Computed values

[transition-state theory on r²SCAN+rVV10] hydroxylated monoclinic HfO2(-111), with 2.3 terminal OH and 2.3 bridging OH per nm², reaction OH* + aniline → NHPh* + H2O, 1.31 nm² cell, gas at 10 Pa (remark: this method missed its lab check on sticking probabilities; a lower path may exist; an unconfirmed saddle; with estimated vibrations): Arrhenius activation energy of the reaction from the adsorbed state (250 °C) = 1.20 eV, log10 of the prefactor of the reaction from the adsorbed state in s⁻¹ (250 °C) = 13.8, log10 of the rate constant of the reaction from the adsorbed state in s⁻¹ (250 °C) = 2.2, log10 of the reverse rate constant in s⁻¹ (250 °C) = 8.7, log10 of the reaction probability per collision (250 °C) = -3.3
[r²SCAN+rVV10] free-standing graphene with a divacancy rebuilt as three pentagons and three heptagons, in a periodic sheet of 70 atoms: work function = 4.74 eV
[r²SCAN+rVV10] OH adsorbed at the bare (0001) face of α-Al2O3, coverage 0.73 per nm², intact: deformation energy of the surface = 1.30 eV, deformation energy of the adsorbate = 0.01 eV, interaction energy of the deformed adsorbate and surface = -3.42 eV, nonlocal dispersion term of the adsorption energy = -0.06 eV, zero-point energy change on adsorption = 0.12 eV, highest harmonic wavenumber of the adsorbate = 3883 cm-1
[DLPNO-CCSD(T)/CBS//B3LYP-D4 plus ωB97M-V/SMD solvation] Si-Si bond oxidation in an aqueous medium with HO2⁻ as the oxidant (silicon represented by a SiF3-SiH3 cluster), 3 further explicit waters, etchant at 1 mol/L, multistep oxidation (remark: this method missed its lab check): Gibbs energy of the reactant complex relative to the separated reactants (25 °C) = 20.5 kJ/mol, Gibbs energy of the first intermediate relative to the separated reactants (adduct, 25 °C) = 22.8 kJ/mol, Gibbs energy of the second intermediate relative to the separated reactants (adduct, 25 °C) = -56.7 kJ/mol, Gibbs energy of the third transition state relative to the separated reactants (Si-O forms and 3 H transfers, 25 °C) = 20.5 kJ/mol, Gibbs energy of the third intermediate relative to the separated reactants (adduct, 25 °C) = -25.2 kJ/mol, Gibbs energy of the fourth intermediate relative to the separated reactants (adduct, 25 °C) = -51.1 kJ/mol
[r²SCAN+rVV10 on rescaled rev-vdW-DF2 geometries] single B dopant replacing a host atom 4.0 Å under the Rh(110) surface, B relaxes off the site (remark: the same calculation in rev-vdW-DF2 missed its lab check on pure metals): substitution energy (B taken from gaseous BH3 minus 3/2 H2, Rh returned to solid Rh) = -0.08 eV, segregation energy (from the like site 5.2 Å deep, negative if this site is favored) = 0.00 eV
[LAK on r²SCAN geometries] P42/mnm phase of SnO2 in which niobium substitutes for 2.08% of the tin atoms (5.7×10²⁰ dopants per cm³), periodic array of neutral dopants, at the undoped r2SCAN lattice, no spin-orbit coupling (remark: not checked against measurements; dopant states pin the Fermi level, so the carrier count is an estimate): band velocity relative to the undoped band's (corrected for the array's band folding, conduction band, at the level that one electron per dopant would reach) = 0.98, spectral weight kept by the unfolded band (conduction band, at the level that one electron per dopant would reach) = 97 %, share of the band on Nb (conduction band, at the level that one electron per dopant would reach) = 0.3 %, share of the band on the replaced atom before doping (conduction band, at the level that one electron per dopant would reach) = 1.2 %
[r2SCAN] zinc-blende AsB, point defect La_B: distance from the La atom to its nearest neighbour, As (charge +1) = 2.58 Å, displacement of the La atom from the lattice site (charge +1) = 0.90 Å, distance from the La atom to its nearest neighbour, As (charge 0) = 2.64 Å, displacement of the La atom from the lattice site (charge 0) = 0.90 Å
[r2SCAN] HfZrO4 [Pc], Mg on Hf's site next to interstitial H, polar orthorhombic phase, Hf and Zr in alternate (001) planes, charge -1 (remark: such values missed their lab check, which had only other elements): initial-state Zr 3d binding-energy shift from the perfect crystal (one atom 3.1 Å from the defect's centre) = -0.07 eV, initial-state Hf 4f binding-energy shift from the perfect crystal (one atom 3.1 Å from the defect's centre) = -0.26 eV, initial-state Zr 3d binding-energy shift from the perfect crystal (one atom 3.2 Å from the defect's centre) = -0.33 eV, initial-state Hf 4f binding-energy shift from the perfect crystal (one atom 3.2 Å from the defect's centre) = -0.02 eV
[ωB97M(2)//PBE0-D3(BJ)] gas-phase reaction AlH(CH3)Br → AlH(CH3) + Br (remark: not checked against measurements): reaction enthalpy at 298 K = 441.5 kJ/mol
[r²SCAN on r²SCAN+rVV10 geometries] (10-10)-oriented GaN whose outermost Ga atoms each carry one NH2 and whose outermost N atoms each carry one H, Cl atom (in ClMoO2; bonded to Mo) of the adsorbed product of the step N-H* + MoO2Cl2 → N-MoO2Cl* + HCl, coverage 1.01 per nm² (remark: the product may have lower forms): Bader charge of Cl (ground state) = -0.62 e, Bader charge of Cl (with the core hole, counting its charge) = 0.06 e, adsorbate's gain of Bader electrons with the core hole (which overstates the charge transfer) = 0.26
[PBEsol on r²SCAN+rVV10 geometries] a shorted capacitor of polar (Pca21) Hf0.5Zr0.5O2 (001) between Cu(110) electrodes, 8 cation planes thick, ordered alloy, fcc Cu strained to fit the film, abrupt single-domain model, polarization counted from cubic fluorite (remark: the same calculation in r2SCAN+rVV10 missed its lab check; includes any change in the interface's bonding): change in the electron barrier on polarization switching (pointing away from the electrode minus toward it) = -0.10 eV
[r²SCAN+rVV10] Ni_Pt defect in a free-standing 1T-PtS2 monolayer (remark: such values missed their lab check): transition level above valence band (+1/0) = -0.33 eV, transition level below conduction band (+1/0) = 2.39 eV, transition level relative to the vacuum level (+1/0) = -7.00 eV, transition level above valence band (0/-1) = 1.77 eV, transition level below conduction band (0/-1) = 0.30 eV, transition level relative to the vacuum level (0/-1) = -4.91 eV
[transition-state theory on rev-vdW-DF2//r²SCAN+rVV10] dimer-reconstructed Si(100)-(2×1) surface with each dimer atom capped by one H, etch step (*Si)2(*SiH)SiH + H2O(g) → (*Si)2SiH(OH) + *SiH2 (H2O breaking the Si-Si dimer bond), 1.18 nm² cell (remark: r2SCAN+rVV10 missed its lab check on barriers): log10 of the rate of crossing the barrier in s⁻¹ (from the gas at 1 Torr, per free site, 25 °C) = -15.6, log10 of the rate of crossing the barrier in s⁻¹ (from the gas at 1 Torr, per free site, 250 °C) = -7.8, log10 of the rate of crossing the barrier in s⁻¹ (from the gas at 1 Torr, per free site, 600 °C) = -3.5, log10 of the rate constant of crossing the barrier in s⁻¹ (from the adsorbed state, 25 °C) = -9.2, log10 of the rate constant of crossing the barrier in s⁻¹ (from the adsorbed state, 250 °C) = -0.3
[r2SCAN] zb-Zn0.67Mg0.33O:Be with Be on 16.7% of cation sites, stress-free, one quasi-random Zn24Mg16Be8O48 cell (remark: not checked against measurements): energy relative to the wurtzite phase = 26.8 meV per formula unit
[r2SCAN] amorphous In-Zn oxide (In:Zn = 5:1), O atom (of a hydroxyl; neighbours Zn at 2.03 Å (which has 5 O), In at 2.15 Å (5 O), In at 2.30 Å (6 O); H at 0.966 Å; 0.97 Å from the defect) at an O vacancy holding two H (charge +2; as one H on metal and a hydroxyl; the missing O was bonded to 4 In and 1 Zn; nearest metals Zn at 2.0 Å, In at 2.3 Å, In at 2.6 Å, In at 2.7 Å and In at 2.8 Å) (remark: such values missed their lab check; a learned potential made the glass): quadrupole coupling C_Q of ¹⁷O = -6.18 MHz, field-gradient asymmetry η = 0.40
[r²SCAN+rVV10] acetic acid on the clean GaAs(110) surface, coverage 0.74 per nm², intact: deformation energy of the surface = 0.14 eV, deformation energy of the adsorbate = 0.12 eV, interaction energy of the deformed adsorbate and surface = -1.36 eV, nonlocal dispersion term of the adsorption energy = -0.24 eV
[scalar-relativistic r²SCAN] an isolated pair of neutral Be and Tl atoms, lowest electronic state found: highest occupied orbital energy (0.45 Å apart) = -5.12 eV, highest occupied orbital energy (0.5 Å apart) = -5.14 eV, highest occupied orbital energy (0.6 Å apart) = -5.20 eV, highest occupied orbital energy (0.7 Å apart) = -5.89 eV, highest occupied orbital energy (0.8 Å apart) = -5.53 eV, highest occupied orbital energy (0.9 Å apart) = -5.40 eV
[B3LYP-D4/C-PCM with 12 explicit outer waters] aqueous [Au(OH)2(H2O)2]⁺, square planar, singlet: mean bond length from Au to hydroxide = 1.970 Å, mean bond length from Au to water = 2.048 Å, mean number of hydrogen bonds donated to the outer waters = 6, mean number of hydrogen bonds accepted from the outer waters = 3.7
[r²SCAN+rVV10//rev-vdW-DF2] MoOCl3 adsorbed on Si-terminated Mo5Si3(110) (remark: the same calculation in rev-vdW-DF2 missed its lab check; a bond is so stretched that an adsorbate may be little more than its pieces): adsorption energy (negative if bound) = -3.58 eV, formation energy (against Mo(s), HCl(g), H2O(g) and H2(g)) = -4.05 eV
[r2SCAN] C-type O3Sc2, point defect C_i, in the lowest form on its migration path (remark: a rival form or path lies close; not checked against measurements): relaxation volume (charge +4, Fermi level at the valence band top) = 17.0 Å³, relaxation volume (charge +4, Fermi level at the conduction band bottom) = 22.3 Å³
[transition-state theory on r²SCAN+rVV10] low-k organosilicate glass (SiCOH) with a 1:3 CH3:Si ratio (Si30C10O55H30 supercell), reaction Si-O + NH3 → Si-NH2 + H-O of one molecule with one Si-O bond, at one 1.62 Å bond picked for a low transition state, with the attacked Si bonded to 4 O, and the leaving O to 2 Si at an angle of 122° to the bond (remark: not checked against measurements; the glass is a bond-switching model; may be several orders of magnitude too high; the starting state may be no true minimum; no tunnelling or back reaction): log10 of the rate constant in s⁻¹ (once the molecule is beside the bond, 25 °C) = -7.3
[r²SCAN+SOC + Boltzmann transport with a constant mean free path] NbPbS2 [P6_3/mmc, No. 194], r2SCAN structure (remark: the same calculation in r2SCAN missed its lab check; so anisotropic that a polycrystal's value can lie far from the mean): ordinary weak-field Hall coefficient at 295 K (negative if electron-like) (field along a) = 8.63 ×10⁻¹⁰ m³/C, ordinary weak-field Hall coefficient at 295 K (negative if electron-like) (field along c) = 6.48 ×10⁻¹⁰ m³/C, ordinary weak-field Hall coefficient at 295 K (negative if electron-like) (averaged over directions) = 7.91 ×10⁻¹⁰ m³/C
[r2SCAN] Ir on Ta's site in amorphous Ru50Ta50, mean over sites (remark: this method missed its lab check; a learned potential made the glass; only 1 site gave a value; sites were chosen for an easy hop of the host's atom): activation energy of the vacancy hop relative to Ta's own (barrier difference less binding) = 0.35 eV
[PBEsol on r²SCAN geometries] NTa2 [P-31m, No. 162], silicon diffusion by exchange with a vacancy, on Ta's site, paired with a vacancy of Ta (remark: not checked against measurements; activation energies built on it missed their lab check): migration barrier (in all three dimensions) = 3.53 eV, top of the highest hop in which the guest moves (above the lowest guest-vacancy pair) = 3.53 eV